Simulation summary

In₂SSe₂ (Cm) was studied in DFT-LDA (remark: doubtful), where its hole mass (harmonic mean over directions) equals 0.666 m_e.